Q: What does r2SCAN+rVV10 give for the reaction GeCl2(g) + Cl* → GeCl3* (insertion in a surface bond) at a surface Ge atom on (111) face of germanium capped with chlorine atoms (1.25 nm² cell)?
A: The d_Ge-Ge (new bond, final state) is 2.53 angstrom and the formed Ge-Cl bond length in the final state (FS) is 2.13 angstrom.